With r²SCAN, we obtain for a germanium dangling bond with three germanium neighbors after hydrogen addition, close to the interface of GeO2 with Ge(110) (in the germanium, 0.9 Å away from interface 1) (remark: one site in one model; this method missed its lab check) a germanium-hydrogen bond length, charge state 0 of 1.529 Å, a harmonic Ge-H stretch wavenumber, charge state 0 of 2103 cm-1, an anharmonic germanium-hydrogen stretching wavenumber, charge 0 of 2035 cm-1, a harmonic Ge–D stretching frequency, charge state 0 of 1498 cm-1 and an anharmonic stretch wavenumber of the Ge-D bond, charge 0 of 1463 cm-1.